DFT results

HSE06-D3(BJ)//r²SCAN+rVV10 run on α-cristobalite SiO2(101) with 4.9 single silanols per nm², etch step (*O)TiF3 + HF(g) + H2O(g) → *OH + H2O(g) + TiF4(g) (HF breaking the last Ti-O back bond, with H2O as the proton's relay; once the site has reacted with 2 HF; Ti in place of the reacting Si atom; the site also has a dative bond to *OH), 1.63 nm² cell (remark: r2SCAN+rVV10 missed its lab check on barriers; a higher saddle may lie on the way; the saddle covers only a later part of the step) finished: activation barrier (from an intermediate) = 0.62 eV, transition state energy ETS referenced to the free reactants = -0.63 eV, overall activation energy (maximum energy rise from any state to any later state, desorption included) = 1.79 eV